Simulation summary

r²SCAN ΔSCF predicts that the O atom (of those within 4 Å) whose 1s level changes most at an O vacancy (charge +2) in InGaZnO4 quenched into the amorphous state at 3 K ps⁻¹ (remark: not checked against measurements; a learned potential made the glass; without the cell's charged background, about 0.2 eV higher per unit of positive charge; some sites aren't minima in HSE06; some sites include a lasting rearrangement of the glass) has an O 1s XPS binding-energy shift from the element's mean in the defect-free film (28-site average) of 0.36 eV, a lowest O 1s core-level shift among 28 sites, relative to the mean O 1s binding energy of the defect-free film of -0.37 eV, an O 1s core-level binding energy shift relative to the O average in the defect-free film (maximum over 28 sites) of 1.10 eV, a ΔBE(O 1s) vs. the defect-free film's O mean, avg. of the 3 sites bonded to 2 In + 2 Ga of 0.46 eV, an O 1s BE shift vs. the defect-free film's O mean (average of the 3 sites with 2 In, 1 Ga, and 1 Zn nearest neighbors) of 0.29 eV and an O 1s BE shift vs. the defect-free film's O mean (average of the 3 sites with 1 In, 2 Ga, and 1 Zn nearest neighbors) of 0.74 eV.
RPBE//rev-vdW-DF2 gives Cu(111): cyclo[C(O)CH2CHCHCHCHCH2CH]* → cyclo[C(O)CH2CHCHCHCHCHCH]* + H* an E_TS − E_IS, with the adsorbed reactant as initial state of 1.01 eV.